Calculated properties

Calculations on MgS₆Sr₅ (#12) (uniaxial [010] strain of -2.4%) with r²SCAN yield a softest optical mode frequency at q = 0 (negative if unstable) of 91.45 cm^-1.
Calculations on GaGeP (#156) ([0001]–[112̄0] shear strain: +1.5%) with HSE yield a softest optical mode frequency at q = 0 (negative if unstable) of 66.74 cm^-1.
With EAM (force field), we obtain for Pd₅Zr (#65) a softest optical mode frequency at q = 0 (negative if unstable) of 100.3 cm^-1.
With GGA-PBEsol, we obtain for Al₂Te₃ (#9) (pressurized to 1 GPa) a softest optical mode frequency at q = 0 (negative if unstable) of 40.97 cm^-1, a relative permittivity εr (electronic contribution, averaged over directions) of 9.122 and a static refractive index n(0) averaged over directions of 3.020.
Calculations on LiNiTe2 (R-3m) with SevenNet-l3i5 (machine-learned potential) yield a softest optical mode frequency at q = 0 (negative if unstable) of 69.21 cm^-1.
With r²SCAN, we obtain for CaAlBiO (P63mc) a softest optical mode frequency at q = 0 (negative if unstable) of 44.43 cm^-1, a mean phonon thermal conductivity κph at a temperature of 300 K of 2.696 W/m-K, a basal-plane (⊥ c) lattice thermal conductivity at T = 300 K of 2.605 W/m-K, a c-axis phonon thermal conductivity κph at T = 300 K of 2.876 W/m-K and a direction-averaged lattice contribution to the thermal conductivity at 300 K with every element isotopically pure of 2.699 W/m-K.
With GGA-PBEsol, we obtain for Ba₂CoCu₂O₂S₂ (#139) (pressurized to 12 GPa) a softest optical mode frequency at q = 0 (negative if unstable) of 92.54 cm^-1.
With GGA-PBEsol, we obtain for NbRuPt2 (P4/mmm) a softest optical mode frequency at q = 0 (negative if unstable) of 112.0 cm^-1, a phonon-limited basal-plane resistivity at 300 K of 20.36 μΩ cm, a c-axis electron-phonon resistivity at 300 K of 11.71 μΩ cm, an electron-phonon coupling strength λ of 0.321 and an electron MFP at 300 K of 8.016 nm.